At the r²SCAN+rVV10 level, the band of the bend of NH bonded to two Si (the higher in wavenumber of 2 such; one mode per cell) at the reacting site before the step N-MoF5* + N2H4 → N-MoF4(NHNH2)* + HF (earlier: MoF6 binds at N-H and loses F as HF; one surface proton had also moved) on β-Si3N4(0001) with 6.0 NH2 and 6.0 NH per nm² (1.5 nm² cell) (remark: not checked against measurements) shows an out-of-plane IR intensity per cell of 4.7 km/mol.
According to DFT (PBEsol), the band of the Si-O stretch of O bonded to Hf and Si (mixed with the Hf-O stretch of O bonded to Hf and Si; O-C stretch of CH3 bonded to O; one mode per cell) at the reacting site before the step O-Hf(OMe)3* + H2O → O-Hf(OH)(OMe)2* + MeOH (earlier: Hf(OMe)4 monomer binds at O-H and loses OMe as MeOH) on Q³ α-cristobalite SiO2(101) surface (4.9 SiOH nm⁻²) (1.6 nm² cell) (remark: not checked against measurements) has an out-of-plane IR intensity per cell of 410 km/mol.
According to DFT (PBEsol), the band of the antisymmetric Si-H stretch of SiH3 bonded to Si (one mode per cell) at the reacting site after the step Si2H6(g) → SiH3* + SiH3* (at two bonded surface atoms (bare Si and bare Ge)) on otherwise H-saturated Si(110) surface (1.3 nm² cell) (remark: not checked against measurements; the product may have lower forms) has an out-of-plane IR intensity per cell of 6.2 km/mol.